DFT results

compound & symmetry & functional & result \\
\hline
bromine nitrate (NO$_3$Br) & P2$_1$2$_1$2$_1$ & r2SCAN+rVV10 & mean Bader basin volume (N) 5.7 Å³; mean Bader basin volume (Br) 29.5 Å³; mean Bader basin volume (O) 13.7 Å³ \\
Hf$_4$Fe$_2$In$_3$Sn$_2$ & P2/m & DFT-r2SCAN & mean Bader basin volume (Hf) 15.8 Å³; mean Bader basin volume (Fe) 16.5 Å³; mean Bader basin volume (In) 24.2 Å³; mean Bader basin volume (Sn) 26.3 Å³ \\
Ti2Ge & P63/mmc & DFT-r2SCAN & reflectance (450 nm) 48 %; reflectance (550 nm) 52 %; reflectance (633 nm) 52 %; reflectance (650 nm) 53 % \\
La3Pt2Ga3 & P-62m & DFT-r2SCAN & colour CIELAB (L*) 81; colour CIELAB (a*) 3; colour CIELAB (b*) 14; colour CIELAB (C*) 15 \\
K$_3$Li$_2$IO$_6$ & C2/m & r2SCAN+SOC & r2SCAN gap with the coupling 2.77 eV \\
K$_2$NaNpF$_6$ & P2$_1$/c & r2SCAN+U & mean Bader charge (K) 0.89 e; mean Bader charge (Na) 0.91 e; mean Bader charge (Np) 2.29 e; mean Bader charge (F) -0.83 e \\
LaMg$_3$Rh$_4$ & P4/mmm & DFT-r2SCAN & mean Bader charge (La) 1.15 e; mean Bader charge (Mg) 1.57 e; mean Bader charge (Rh) -1.47 e \\
LaHfTa$_3$O$_{11}$ & C2 & r2SCAN shifted to the HSE06 gap & refractive index at 589 nm (along b) 2.11; refractive index at 589 nm (along a) 2.12; refractive index at 589 nm (along c) 2.13 \\
HfCoRhCu & Pmmm & DFT-r2SCAN & sizes of spin moments (with spin-orbit coupling, Hf) 0.15 μB; sizes of spin moments (with spin-orbit coupling, Co) 1.19 μB; net spin moment (with spin-orbit coupling) 0.84 μB per formula unit \\
NaScCrCl6 & C2/c & r2SCAN+U+rVV10 & calculated least direct gap 1.52 eV \\
Ba3ZnRuIrO9 & P-3m1 & DFT-r2SCAN & nearest neighbours (Ru–O) 1.90 Å; nearest neighbours (Ir–O) 1.93 Å; nearest neighbours (Zn–O) 2.08 Å; nearest neighbours (Ba–O) 2.89 Å \\
C$_{11}$H$_{11}$BrO$_2$S & P$\bar{1}$ & r2SCAN+rVV10 & quadrupole coupling size (Br) 541 MHz; highest NQR line (Br) 271 MHz \\
HfMnAl5 & P4/mmm & DFT-r2SCAN & permittivity at 633 nm (ε1) -2.2; permittivity at 633 nm (ε2) 24 \\
C$_9$H$_{11}$AlO$_2$S & P$\bar{1}$ & r2SCAN+rVV10 & electron mass (at 17° from [110]) 2.5 m_e; electron mass (at 22° from a) 5.1 m_e; electron mass (at 19° from the normal to the ab plane) 7.3 m_e \\
Cs$_4$CaPu$_3$O$_{12}$ & Im$\bar{3}$m & DFT-r2SCAN & electron density of states mass 9.2 m_e; effective density of conduction states at 300 K 7e+20 per cm³; distance to the next conduction band of its spin 0.00 eV; distance to the conduction bottom of the other spin 1.20 eV; hole mass 1.4 m_e; hole density of states mass 1.2 m_e \\
KNiMnS$_3$ & P2$_1$/m & DFT-r2SCAN & energy of formation -0.91 eV per atom \\
BaAu$_2$Si$_2$ & I4/mmm & DFT-r2SCAN & wavelength (dip in reflectance) 630 nm; reflectance (dip in reflectance) 42 % \\
IrIn4S & Imma & DFT-r2SCAN & field gradient Vzz (S) -2.90 ×10²¹ V/m²; field gradient's asymmetry (S) 0.05; quadrupole coupling size (S) 4.87 MHz; highest NQR line (S) 2.44 MHz \\
K2NaSbCl6 & P21/c & r2SCAN+rVV10 & nearest neighbours (Sb–Cl) 2.65 Å; nearest neighbours (Na–Cl) 2.73 Å; nearest neighbours (K–Cl) 3.10 Å \\
C$_{15}$H$_{14}$N$_2$O$_3$ & Cc & r2SCAN+rVV10 & mean Bader basin volume (C) 9.5 Å³; mean Bader basin volume (H) 6.2 Å³; mean Bader basin volume (O) 16.2 Å³; mean Bader basin volume (N) 14.4 Å³ \\
Zr2Al5Si & Pbam & DFT-r2SCAN & reflectance (450 nm) 49 %; reflectance (550 nm) 51 %; reflectance (633 nm) 63 %; reflectance (650 nm) 65 % \\
Mo$_2$P$_3$ & P$\bar{6}$m2 & DFT-r2SCAN & resistivity times mean free path along worst axis 228 ×10⁻¹⁶ Ω m² \\
Na$_2$LiP & P6$_3$/mmc & DFT-r2SCAN & calculated band gap 1.39 eV \\
ScNi$_4$Ga$_8$ & I4/mmm & DFT-r2SCAN & electrons per atom (filled shells, Sc 3d) 2.0; band centre from the Fermi level (filled shells, Sc 3d) -2.25 eV; electrons per atom (filled shells, Ni 3d) 8.9; band centre from the Fermi level (filled shells, Ni 3d) -2.30 eV; electrons per atom (filled shells, Ga 4s) 1.0; band centre from the Fermi level (filled shells, Ga 4s) -7.35 eV \\